crystal  space group  system  method  remark  result
clean Ge(100)-p(2×2) with buckled dimers  -  band of the rock of CH3 bonded to N (the 2nd highest in wavenumber of 4 such; one mode per cell) at the reacting site after the step SiMe3(NMe2) → SiMe3* + NMe2*, cell area 1.3 nm²  PBEsol  not checked against measurements; the product may have lower forms; rough, from few k-points  infrared band strength per cell, summed over the two in-plane axes 160 km/mol
the reaction Ru(acac)3* → Ru(CH3C(O)CHC(CH2)O)(acac)2* + H* on Ru(10-15) precovered with 5.9 CO per nm²  -  1.69 nm² cell, acac: acetylacetonate  rev-vdW-DF2  this method missed its lab check on clean surfaces' barriers  forward activation barrier from the adsorbed reactant 0.00 eV; transition-state destabilization relative to the clean surface, both energies referenced to the gas (positive = less stable) 1.01 eV
amorphous Ga-Zn oxide (Ga:Zn = 5:1)  -  Ga atom (bonded to 4 O; 3.69 Å from the defect) at interstitial H (charge -1; as a hydroxyl; nearest metals Ga at 2.5 Å, Ga at 2.8 Å, Ga at 2.8 Å, Ga at 2.8 Å and Zn at 3.2 Å)  r2SCAN  not checked against measurements; a learned potential made the glass; metals trap two of the electrons; without the cell's charged background, about 0.2 eV higher per unit of positive charge; with the core hole its sign may differ  initial-state contribution to the Ga 1s binding energy shift from the average over Ga atoms in the defect-free film -0.03 eV; Ga 1s binding energy shift in the initial-state approximation, relative to the same atom without the defect -0.08 eV
MoO2Cl2 adsorbed on silicon-terminated Mo3Si(110) after deposition of 17.7 at./nm² of silicon  -  surface cell area 1.35 nm²  rev-vdW-DF2  the surface itself rearranges; the layer rearranges into a higher form than its reference, and a lower one may exist; an adsorbed state may be short-lived; the search may have missed a lower arrangement of the layer  minimum adsorbate–surface Mo–Si distance 2.46 angstrom; minimum adsorbate–surface Cl–Si distance 2.19 angstrom; minimum adsorbate–surface O–Si distance 1.65 angstrom; length of the longest Mo-Cl bond within the adsorbed species 2.72 angstrom; length of the longest Mo-O bond within the adsorbed species 1.96 angstrom
a-In–Ga–Zn–O with cation ratio In:Ga:Zn = 3:1:2  -  Zn atom (neighbours O at 1.88, 1.92 and 1.94 Å; H at 1.85 Å; nearest metal Ga at 2.88 Å; 1.85 Å from the defect) at an O vacancy holding one H (charge +1; as H on metal; the missing O was bonded to 1 In and 2 Zn; nearest metals Zn at 1.9 Å, Zn at 2.0 Å, In at 2.1 Å, In at 3.3 Å and Ga at 3.4 Å)  LAK on r2SCAN geometries  such values missed their lab check; a learned potential made the glass; the sign means little, as η is near 1  ⁶⁷Zn quadrupolar coupling constant C_Q 24.1 MHz; electric-field-gradient (EFG) asymmetry η 0.89
isolated O adatom on the clean (010) surface of NiSi (space group Pnma, shortest axis b)  -  -  r2SCAN+rVV10  probably depends on the cell's size; the thin slab distorts; the surface is metastable, as it has a lower form  nearest-neighbor Si distance at the lowest-energy site 1.70 angstrom; height above the topmost atom of the clean surface at the most stable adsorption site 1.04 angstrom; QTAIM (Bader) charge at the minimum-energy site -1.63 e; Hirshfeld spin moment (absolute value) of the adsorbed atom at its global-minimum adsorption site 0.00 μ_B
splitting of Ge(OH)3-SiH3 (model cluster for SiGe) at its Ge–Si bond by the OH⁻ anion together with the N(CH3)4⁺ cation in aqueous medium  -  3 more waters included explicitly, 1 mol dm⁻³ etchant with its components already associated, proceeds associatively  LC-ωPBE-D3(BJ)/SMD//B3LYP-D4  this method missed its lab check  Gibbs free energy of the product complex relative to the separated reactants at 25 °C -25.7 kJ mol⁻¹
aqueous oxidation of the Si-Si bond of SiH3-SiH3 (a cluster model of silicon) by H2O2 with H3O⁺  -  one-step oxidation by 1 molar preassociated etchant with 3 added explicit waters  ωB97M-V/C-PCM//B3LYP-D4  this method missed its lab check; the change with temperature is unreliable; another saddle is lower in this method  decadic logarithm of the Eyring–Polanyi rate per bond in s⁻¹ at 80 °C with the pre-formed etchant complex at 1 mol dm⁻³ -9.2
rutile TiO2  P42/mnm  tungsten replacing titanium, net magnetization 0 μB (q = +2), 1 μB (q = +1)  DD-r2SCAN  depends on the cell's size; the host also self-traps holes; such values missed their lab check  luminescence band width at 0 K for capture of a hole by the defect with charge +1 0.50 eV
amorphous SiOCN with 11% H (modelled as Si40O40N18C10H14)  -  reaction Si-C + HCl → Si-Cl + H-C of one molecule with one Si-C bond, at one 2.02 Å bond picked as typical, with the attacked Si bonded to 2 O and 2 C, and the leaving C to 4 Si at angles of 100°, 110° and 122° to the bond  r2SCAN on r2SCAN+rVV10 geometries  barely checked against measurements; the glass is a bond-switching model; other bonds change too; probably about 0.2 eV too low, to judge by coupled cluster on molecules; the highest of 2 saddles  transition-state energy relative to the gas-phase molecule and pristine glass 2.04 eV; activation energy relative to the molecule's lowest-energy state next to the bond 2.17 eV
3C polytype of SiC (F-43m) with vanadium substituting for 3.12% of the carbon at a dopant density of 1.5×10²¹ cm⁻³  -  without spin-orbit coupling, r2SCAN cell size and shape kept as before doping, periodically spaced neutral dopants, local point group 3m  HSE06 on r2SCAN geometries  not checked against measurements; the valence band edge is ill-defined  theoretical mean energy of the second-lowest majority-spin V d level in the gap above the valence band edge 1.37 eV; theoretical bottom of the second-lowest majority-spin V d level in the gap (above the valence band edge) 1.13 eV; theoretical top of the second-lowest majority-spin V d level in the gap (above the valence band edge) 1.50 eV; occupation of the second-lowest majority-spin V d level in the band gap 100 %; share on V of the second-lowest majority-spin V d level in the gap 62 %
β-Ga2O3  C2/m  pair made of lithium replacing gallium and aluminum replacing gallium, charge -1, spin 1/2, on the Ga site with 4 O at a mean 1.84 Å and the Ga site with 6 O at a mean 2.00 Å, about C1 symmetry, nucleus: O with 2 Ga at 1.78 to 1.84 Å and 1 Li at 1.83 Å, 2.94 Å from the atom with the most spin  r2SCAN on HSE06 geometries  in a test radical the isotropic part was over 25% off the all-electron value  isotropic hyperfine interaction with the oxygen-17 nucleus -6.90 MHz; anisotropic ¹⁷O hyperfine coupling constant b (A∥ = a + 2b) -7.99 MHz
TiHCl3 + SiH4 → TiH2Cl2 + SiH3Cl TS (ligand exchange, gas phase)  -  along the singlet reaction coordinate  ωB97X-D3(BJ)  -  Si-Cl distance (forming bond) 2.29 angstrom; Mayer bond order between the bond-forming Si and Cl atoms 0.69
reactant complex of the gas-phase oxidative addition Rh(EtCp)(CO) + SiH2Cl2 → Rh(SiH2Cl)(EtCp)Cl(CO)  -  spin multiplicity 1  ωB97X-D3(BJ)  -  entropy difference ΔS vs. free reactants (298 K, 1 bar) -177.2 J/(mol K); overall charge on the first reactant's atoms by Hirshfeld (stockholder) partitioning -0.09 e
Co  P63/mmc  bound vacancy–phosphorus pair, ferromagnetic, P with 12 Co neighbors  RPBE  -  shortest P-Co interatomic distance 2.50 angstrom; off-centre distance of phosphorus from the closest ideal cobalt site (vacated) 0.00 angstrom
amorphous In-Ga-Zn oxide (In:Ga:Zn = 1:2:1)  -  O atom (bonded to 1 In and 2 Ga at 1.82 to 2.10 Å) (the 2nd highest in coupling of 3 such), defect-free, quenched sample 5  r2SCAN  such values missed their lab check; a learned potential made the glass  C_Q(¹⁷O) 5.48 MHz; electric-field-gradient (EFG) asymmetry η 0.43
monolayer of MoS2, then modified (S replaced by 2 O: 2.9 per nm²)  -  recoil ejection of MoO from the surface, outward-normal kick to MoO (1× Mo-S, 3× Mo-O surface bonds, Mo at −1.53 Å relative to the highest atom), 1.40 nm² cell area, 0 K, one trajectory, 9.188 eV recoil, fragment comprising the kicked atoms and ligands that remained bound to them, less any that dissociated  r2SCAN molecular dynamics  -  largest surface-ward force on the departing fragment 4.53 eV/Å; rise of the departing fragment at the peak restoring force 0.47 angstrom
the aqueous cleavage of the Si-N bond of Si(NH2)(OH)2-N(SiH3)2 (a cluster model of silicon nitride) by F⁻ with NH4⁺  -  3 further explicit waters, etchant at 1 mol/L, its parts already together, associative path  ωB97M-V/SMD//B3LYP-D4  this method missed its lab check  Gibbs energy of the third reaction intermediate (adduct) minus the summed Gibbs energies of the individual reactants at 25 °C 14.2 kJ mol⁻¹; ΔG_TS4 relative to the sum of the isolated reactants (Si-N scission, T = 25 °C) 28.0 kJ mol⁻¹; Gibbs free energy of the product complex relative to the separated reactants at 25 °C -38.3 kJ mol⁻¹
β-Si3N4  P63/m  pair made of a hydrogen interstitial defect and a nitrogen vacancy defect, N site with Si coordination number 3 and average bond distance 1.74 Å, supercell moment 1 μB for charge -1, 0 μB for charge -2, metastable atomic arrangement for charge -2  DD-r2SCAN  one charge is never the lowest (negative U)  (1−/2−) double acceptor level above the valence band 4.68 eV; (1−/2−) double acceptor level below the conduction band 2.27 eV
clean Si(100)-p(2×2) with buckled dimers  -  Ti atom (in C6H18N3Ti; bonded to 3 N, and to Si of the surface) of the adsorbed product of the step Ti(NMe2)4 → Ti(NMe2)3* + NMe2*, areal coverage of 0.85 per square nanometer  r2SCAN on r2SCAN+rVV10 geometries  the product may have lower forms; less sure, as electrons probably drifted into a level that the hole pulls down  net Bader charge of the core-ionized titanium atom, core-hole charge included 1.43 e; Bader electron gain ΔN of the adsorbate in response to core ionization (overestimates the transferred charge) 0.71
wurtzite ZnO with Y on 8.33% of the cation sites and compensating vacancies on 4.17% of the cation sites  -  stress-free, one quasi-random Zn42Y4O48 cell, uniform polarization reversal through the layered hexagonal structure  LDA  the same calculation in r2SCAN+rVV10 missed its lab check; real films switch at far lower fields  ideal coercive field from the steepest point of the switching energy profile, forward 16.6 MV/cm; intrinsic coercive field for backward switching, from the steepest slope of the energy path 18.1 MV/cm
first transition state in the aqueous oxidation of the Si-B bond of SiH2(OH)-BH3⁻ (a cluster model of boron-doped silicon) by H2SO5  -  3 further explicit waters, etchant at 1 mol/L, its parts already together, multistep oxidation; at this point: H transfer  B3LYP-D4/C-PCM  -  Si–B_LG distance (LG: leaving group) 2.001 angstrom; magnitude of the imaginary vibrational frequency 478 1/cm
unsupported (111) nanosheet comprising 5 cationic layers of orthorhombic Pca21-HfO2  -  spontaneous polarization along c, 1 O²⁻ per 45 Å² cell added at the face P points toward and removed at the face P points away from  LDA on r2SCAN+rVV10 geometries  not checked against measurements  vacuum level difference between the polar faces (positive minus negative) 0.37 eV
a-In–Ga–Zn–O with cation ratio In:Ga:Zn = 5:1:6  -  In atom (neighbours O at 2.12, 2.15, 2.15, 2.18 and 2.34 Å; nearest metal Zn at 2.99 Å), non-defective cell, melt-quench realization 6  r2SCAN  not checked against measurements; a learned potential made the glass  initial-state contribution to the In 1s binding energy shift from the average over In atoms in the defect-free film 0.01 eV